Calculated properties

compound & space group & case & method & result & experiment \\
\hline
Pd2Nb5Mo2N6 & R3m, no. 160 & - & r2SCAN+rVV10 & mass per unit volume 9.10 g/cm3; formation energy ΔEcp relative to the most competing phases 26 meV/atom; cohesive energy 6.59 eV atom⁻¹; density of states at the Fermi energy 0.23 per eV per atom & - \\
TlVO3 & Pnma, no. 62 & - & r2SCAN+U+rVV10 & mass per unit volume 6.13 g/cm3; formation energy ΔEcp relative to the most competing phases 19 meV/atom & TlVO3 (Pbcm): density = 6.09 g/cm³ (290 K) \\
FeCo2Ni & P4/mmm & - & DFT-r2SCAN & mass per unit volume 8.81 g/cm3; formation energy ΔEcp relative to the most competing phases 66 meV/atom; cohesive energy 4.75 eV atom⁻¹; density of states at the Fermi energy 0.71 per eV per atom & - \\
PbSm2ZrO7 & P4_122, no. 91 & - & DFT-r2SCAN & mass per unit volume 7.67 g/cm3; formation energy ΔEcp relative to the most competing phases 8 meV/atom & - \\
Pt2Nb11N10 & R3m, no. 160 & - & DFT-r2SCAN & mass per unit volume 9.68 g/cm3; formation energy ΔEcp relative to the most competing phases 58 meV/atom; cohesive energy 6.84 eV atom⁻¹; density of states at the Fermi energy 0.17 per eV per atom & - \\
Pt3Cd7 & Imm2 & - & DFT-r2SCAN & mass per unit volume 10.32 g/cm3; formation energy ΔEcp relative to the most competing phases 51 meV/atom; density of states at the Fermi energy 0.28 per eV per atom & - \\
HfZr2C2 & C2/c, no. 15 & - & DFT-r2SCAN & mass per unit volume 8.26 g/cm3; formation energy ΔEcp relative to the most competing phases 54 meV/atom; cohesive energy 7.44 eV atom⁻¹; density of states at the Fermi energy 0.45 per eV per atom & - \\
Ca3Fe2Te2O12 & I4_1/acd, no. 142 & - & DFT-r2SCAN & mass per unit volume 4.49 g/cm3; formation energy ΔEcp relative to the most competing phases 54 meV/atom; cohesive energy 4.87 eV atom⁻¹ & - \\
Hf9C4N6 & C2/c, no. 15 & - & DFT-r2SCAN & mass per unit volume 12.17 g/cm3; formation energy ΔEcp relative to the most competing phases 26 meV/atom; cohesive energy 7.71 eV atom⁻¹; density of states at the Fermi energy 0.12 per eV per atom & - \\
Nb3Hg2B4 & P-3m1, no. 164 & - & DFT-r2SCAN & mass per unit volume 10.29 g/cm3; formation energy ΔEcp relative to the most competing phases 136 meV/atom; cohesive energy 5.51 eV atom⁻¹; density of states at the Fermi energy 0.41 per eV per atom & - \\
ThHfMoRe3 & P6_3mc, no. 186 & spin-restricted & DFT-r2SCAN & mass per unit volume 15.69 g/cm3; cohesive energy 6.84 eV atom⁻¹; density of states at the Fermi energy 0.987 per eV per atom & - \\
KSr2LaGe2Se2S6 & P-1, no. 2 & spin-restricted & r2SCAN+rVV10 & mass per unit volume 3.82 g/cm3; cohesive energy 4.47 eV atom⁻¹ & - \\
Sr10PbBi4HfO24 & P-1, no. 2 & - & DFT-r2SCAN & mass per unit volume 6.84 g/cm3; formation energy ΔEcp relative to the most competing phases 9 meV/atom; cohesive energy 4.95 eV atom⁻¹ & - \\
Mg4HfPd4 & I4/mmm, no. 139 & - & DFT-r2SCAN & mass per unit volume 7.63 g/cm3; formation energy ΔEcp relative to the most competing phases 13 meV/atom; cohesive energy 3.95 eV atom⁻¹; density of states at the Fermi energy 0.32 per eV per atom & - \\
CsSc3O5 & C2/m & - & r2SCAN+rVV10 & mass per unit volume 4.18 g/cm3; formation energy ΔEcp relative to the most competing phases 45 meV/atom; cohesive energy 6.54 eV atom⁻¹ & - \\
BiSnNb2S4 & P3m1, no. 156 & - & r2SCAN+rVV10 & mass per unit volume 6.21 g/cm3; formation energy ΔEcp relative to the most competing phases 94 meV/atom; cohesive energy 4.89 eV atom⁻¹; density of states at the Fermi energy 0.54 per eV per atom & - \\